Computed values

## NbOI2 (C2, No. 5), free-standing 2D crystal, 1-layer-thick film
LDA results
remark: doubtful
formation energy: -1.76 eV per atom

## hexagonal Ta2N(10-10) surface (P-31m, No. 162), 4.6 Å slab
r²SCAN results
remark: doubtful: it includes the strain energy of another functional's geometry
surface energy: 2.91 J/m²

## ordered In0.5Ga0.5N (P3m1, No. 156), neutral N monovacancy (next to 1 Ga and 3 In), vs. pure elements, 36 atoms/cell
LDA results
remark: doubtful: it includes the strain energy of another functional's geometry
formation energy: 2.02 eV

## B1 RbF
PBE results
computed smallest direct gap: 5.555 eV
lab value: band gap = 10.0 eV (approximate value)

## Hf3S4Se2 (C2/m, No. 12), free-standing 2D crystal, 2-layer stack
HSE06@PBE results
computed band gap: 1.53 eV

## FeSb2(010) surface (Pnnm, No. 58), 6.5 Å slab
PBE results
mean distance to the nearest neighbour: 2.552 Å
distance between the film's outermost nuclei: 5.272 Å
shortest distance between two atoms: 2.542 Å

## Li2IrReO6 (R-3, No. 148), neutral Re monovacancy, periodic cell with 40 atoms
PBE results
remark: doubtful
net spin moment of the cell: 5.002 μB
largest spin moment on one atom: 0.738 μB

## CuPt-ordered In0.5Ga0.5Sb, neutral Ga-on-Sb antisite (next to 1 Ga and 3 In), periodic cell with 28 atoms
PBE results
remark: doubtful
net spin moment of the cell: 0.228 μB
largest spin moment on one atom: 0.025 μB

## PtSeTe (P3m1), (11-20) surface, 7.8 Å film
r²SCAN results
remark: doubtful: it includes the strain energy of another functional's geometry
surface energy: 0.94 J/m²

## Cd4Mg2S3Se3 (P-3m1, No. 164)
r2SCAN+D3(BJ) results
remark: doubtful: the average over energy may be far from the value at the Fermi level itself, and can even change the other way
density of states within about 0.4 eV of the Fermi level: 0.034 states/eV per atom

## MoCrAl (I4mm, No. 107), neutral C at an interstitial site, vs. pure elements, 27 atoms/cell
PET-OMat-S (machine-learned potential) results
formation energy: 0.25 eV

## ordered Ga0.6Al0.4P(11-20) surface (R3m, No. 160), 5.8 Å slab
PBEsol results
surface energy: 0.98 J/m²